DFT results

Task: estimate the r²SCAN result for a NiSi₃P₃(001) slab (P2₁) (top layer P, then SiP).
Answer: work function φ 5.02 eV

Q: What does r²SCAN give for an ordered Ba₀.₅Sr₀.₅TiO₃(100) slab (I4mm) (top layer half a plane of O, then BaSrTi₂O₂, from the bulk band edges)?
A: The electron affinity (EA) is 3.97 eV.